Calculated properties

With SCAN, we obtain for Al3Hf2Zn3 in No. 47 an electronic DOS in a window of about ±0.2 eV centered on the Fermi energy of 0.261 states/eV per atom.

With r2SCAN+SOC, we obtain for Al2Ga3Zr3 in No. 47 an electronic DOS in a window of about ±0.2 eV centered on the Fermi energy of 0.453 states/eV per atom.

Calculations on UV2 in No. 227 (+4.5% uniaxial strain parallel to [001]) with PBEsol yield an electronic DOS in a window of about ±0.2 eV centered on the Fermi energy of 1.988 states/eV per atom, a ΔE vs. the undeformed cell of 15.06 meV/atom and an applied uniaxial stress (σ > 0 for tension) of 6.782 GPa.

With LDA, we obtain for CoTi4Zn3 in No. 123 an electronic DOS in a window of about ±0.2 eV centered on the Fermi energy of 0.768 states/eV per atom.

With r2SCAN, we obtain for Ag2As2Ba in No. 139 (P = 4 GPa) an electronic DOS in a window of about ±0.2 eV centered on the Fermi energy of 0.337 states/eV per atom.

With WC, we obtain for fcc rhodium an electronic DOS in a window of about ±0.2 eV centered on the Fermi energy of 1.282 states/eV per atom and a mean Fermi velocity ⟨vF⟩ of 6.231 10⁵ m/s.

Calculations on MnCo7 in P-6m2 with LDA (remark: doubtful) yield an electronic DOS in a window of about ±0.2 eV centered on the Fermi energy of 1.150 states/eV per atom, a near-EF spin polarization of -9.43 %, a Voigt–Reuss–Hill shear modulus of 143.7 GPa, an isotropic Young's modulus in the Voigt–Reuss–Hill (VRH) scheme of 363.8 GPa, an elastic constant C11 of 457.9 GPa and an elastic constant C12 of 169.5 GPa.

With WC, we obtain for ordered In0.5Al0.5Se in No. 166 an electronic DOS in a window of about ±0.2 eV centered on the Fermi energy of 0.103 states/eV per atom.

With HSE06, we obtain for Au4Ge in No. 121 an electronic DOS in a window of about ±0.2 eV centered on the Fermi energy of 0.083 states/eV per atom.

With vdW-DF-C09, we obtain for Pt2Si6Ti in No. 164 an electronic DOS in a window of about ±0.2 eV centered on the Fermi energy of 0.414 states/eV per atom.

With LDA, we obtain for ordered BaMg0.75Zn0.25 in No. 123 (+2.4% equibiaxial strain in (001), other strain components zero) an electronic DOS in a window of about ±0.2 eV centered on the Fermi energy of 0.827 states/eV per atom, a ΔE vs. the undeformed cell of 5.970 meV/atom and a mean in-plane stress (negative in compression) of 1.033 GPa.

Calculations on AsGa4N2P in No. 8 (+3.38% shear deformation between [010] and [100]) with r2SCAN yield an electronic DOS in a window of about ±0.2 eV centered on the Fermi energy of 0.084 states/eV per atom, a ΔE vs. the undeformed cell of 3.197 meV/atom and a shear stress of 1.843 GPa.